Computed values

| crystal | symmetry | system | functional | remark | result |
|---|---|---|---|---|---|
| cubic ordered Mg0.125Cd0.875Te(100) surface | No. 216 | top layer half a plane of Cd, then 4 Te, from the bulk band edges | HSE06 | - | ionisation energy 5.62 eV |
| triclinic NaTcCl4 | No. 2 | - | r2SCAN+rVV10 | - | calculated electronic band gap of a single layer 1.84 eV; calculated minimum direct band gap of the monolayer 1.85 eV |
| orthorhombic ZnSiN2 | Pna21 | N vacancy, site 4a at 0.11 0.15 0.41 | HSE06 | further charges may be stable | (+/3+) defect level above the top of the valence band 0.88 eV; (+/3+) defect level below the bottom of the conduction band 3.95 eV; (0/+) defect level above the top of the valence band 3.65 eV; (0/+) defect level below the bottom of the conduction band 1.18 eV; (−/0) defect level above the top of the valence band 3.93 eV; (−/0) defect level below the bottom of the conduction band 0.90 eV |
| gray As(0001) surface | No. 166 | top layer As, then As | r2SCAN+rVV10 | - | E_cleav 31.5 meV/Å²; mean tensile surface stress (τ11 + τ22)/2 1.7 N/m |